Task: estimate the r2SCAN meta-GGA result for a sulfur–hydrogen defect pair (S_{Si}–H_{i}) in silicon (total magnetization (μB): 0 for q = +1, 1 for q = 0) (remark: depends on the cell's size; such values missed their lab check).
Answer: relaxation energy (charge +1, from the geometry of charge 0) 0.02 eV, Huang Rhys factor (charge +1, from the geometry of charge 0) 0.82, effective phonon energy (charge +1, along the +1/0 configuration coordinate) 29 meV, relaxation energy (charge 0, from the geometry of charge +1) 0.02 eV, Huang Rhys factor (charge 0, from the geometry of charge +1) 0.76 and effective phonon energy (charge 0, along the +1/0 configuration coordinate) 27 meV

Task: estimate the DD-r²SCAN result for a selenium atom occupying an oxygen lattice site in monoclinic hafnium oxide (P21/c) (O site with 4 Hf ligands, mean bond length 2.20 Å, net spin moment 1 μB when the charge is +5 and 0 μB when it is +4) (remark: it has rearranged away from the named sites; one charge is never the lowest (negative U); an unsure charge correction; such values missed their lab check).
Answer: relaxation energy (charge +5, from the geometry of charge +4) 0.86 eV, Huang Rhys factor (charge +5, from the geometry of charge +4) 25, effective phonon energy (charge +5, along the +5/+4 configuration coordinate) 27 meV, relaxation energy (charge +4, from the geometry of charge +5) 0.99 eV, Huang Rhys factor (charge +4, from the geometry of charge +5) 28 and effective phonon energy (charge +4, along the +5/+4 configuration coordinate) 29 meV